Compound	Symmetry	Theory	Remark	Result
InLu in contact with amorphous Al2O3	-	r²SCAN	a learned potential made the glass; this method failed a lab check: effective work function on HfO₂	effective gate work function φ_m,eff 3.49 eV
monolayer PtTe2 on TiSe2	-	r2SCAN+rVV10 with HSE06 band edges	this method failed a lab check: a barrier's change between two contacts, against spectra	Schottky barrier height for electrons 0.977 eV; Schottky barrier height for holes -0.326 eV
Zr2MoPd	P4/mmm	r²SCAN	-	mass density 8.62 g/cm^3; energy above the convex hull of competing phases -6 meV per atom; cohesive energy E_c 5.69 eV per atom; DOS at E_F 0.61 per eV per atom
tetragonal AlGaAs2(100) [zincblende (110)] with a cubic BAs(110) overlayer, coincidence cell 2	-	r2SCAN+rVV10 with HSE06 band edges	-	VBM of the film relative to the substrate 0.863 eV; CBM of the film relative to the substrate 0.867 eV
film of cubic Ag(110) on orthorhombic CaPtO3(110)	-	r2SCAN+rVV10	-	smallest cross-interface atomic separation 2.26 angstrom; interfacial dipole shift -1.76 eV
cubic BN(110) with a monoclinic XeF4(100) overlayer	-	r2SCAN+rVV10 with HSE06 band edges	-	VBM of the film relative to the substrate -0.399 eV; CBM of the film relative to the substrate -1.54 eV
film of monoclinic Ag2SiS3(001) on cubic HoN(100)	-	r2SCAN+rVV10	-	work of separation 0.844 J m⁻²; smallest cross-interface atomic separation 2.22 angstrom; interfacial dipole shift 0.681 eV
Fm-3m Au(110) on Pnma LaLuO3(100)	-	r2SCAN+rVV10	this method failed a lab check: work of separation	work of separation 1.24 J m⁻²
Al3Zr in contact with amorphous ZrO2	-	r²SCAN	a learned potential made the glass	work function of the separated electrode 3.97 eV; rigid work of separation 2.15 J m⁻²
P63/mmc MoSe2(0001) on R-3m RbLuO2(0001)	-	r2SCAN+rVV10 with HSE06 band edges	-	VBM of the film relative to the substrate -0.479 eV; CBM of the film relative to the substrate -4.25 eV
film of cubic Pt(111) on orthorhombic BiCuS2(001)	-	r2SCAN+rVV10	this method failed a lab check: work of separation	work of separation 1.40 J m⁻²
monolayer MoSe2 on As(0001)	-	r2SCAN+rVV10	-	unrelaxed W_sep 0.261 J m⁻²; sheet-to-surface distance 3.58 angstrom; WF of the contact 4.38 eV; sheet-induced vacuum level shift -0.0124 eV
cubic Na(110) on hexagonal PrBr3(10-10)	-	r2SCAN+rVV10 with HSE06 band edges	this method failed a lab check: a barrier's change between two metals on one substrate; 4f levels left out	Schottky barrier height for electrons 0.252 eV; Schottky barrier height for holes 4.06 eV
film of hexagonal ScAl3C3(0001) on cubic ZnAl2O4(111)	-	r2SCAN+rVV10	-	smallest cross-interface atomic separation 1.90 angstrom
film of orthorhombic PtF4(010) on orthorhombic SrSi6N8(010)	-	r2SCAN+rVV10	-	work of separation 4.33 J m⁻²; smallest cross-interface atomic separation 1.59 angstrom; interfacial dipole shift 2.52 eV
film of cubic K2PtCl6(110) on cubic GaAs(110)	-	r2SCAN+rVV10	-	work of separation 0.381 J m⁻²; smallest cross-interface atomic separation 2.24 angstrom; interfacial dipole shift 0.929 eV